N impurity at the bcc Mo Σ9 (114)[1-10] symmetric tilt GB (interstitial impurity, 2.37 impurity atoms per nm²) was studied in r²SCAN, where its minimum N-Mo distance equals 2.16 angstrom, its Q_Bader of solute N equals -1.51 e and its solute-induced expansion normal to the boundary (relative to the clean boundary) equals 0.09 angstrom.